First-principles data

AgHF$_2$ (space group No. 187) by r²SCAN => V/N 13.1 A^3/atom
ZrNiSb (space group No. 62), compare: mixture by LDA against the same mixture relaxed again => ΔE$_{LDA}$ vs. competing-phase mixture 1 meV atom⁻¹
CaYSc$_4$O$_8$ (space group No. 31) by r²SCAN => mass per unit volume 4.42 g cm⁻³, energy relative to competing phases 32 meV atom⁻¹, crystal binding energy relative to isolated atoms 6.87 eV per atom, density of states at the Fermi energy 0.14 per eV per atom
Pb3TaF11 (space group Cmcm), element: F, temperature: 800, vacancies: 0 by PET-MAD corrected by r²SCAN+rVV10, by classical dynamics => log10 tracer self-diffusion coefficient of fluorine at 800 K with no defects introduced (DFT-corrected force-field MD, value or upper bound) -5.54 cm²/s, log₁₀ of the 800 K F ionic conductivity σ (defect-free lattice, may be an upper limit) -0.58 log₁₀ of S/cm, Arrhenius barrier E$_{act}$ for F diffusion in the ideal crystal, by MD with a DFT-corrected force field 0.35 eV
La3Th2N4H (space group Immm) by r²SCAN => V/N 17.9 A^3/atom
Lu$_2$Hf$_3$ (space group No. 11) by r²SCAN => computed electronic band gap 0.00 eV
(001) ZrTiGe surface (space group No. 129) by r²SCAN => adsorption energy of intact CH$_4$ (r²SCAN) -0.19 eV
(001) Ni$_5$Si$_4$ surface (space group No. 11), no spin by r²SCAN => surface energy 1.88 J/m²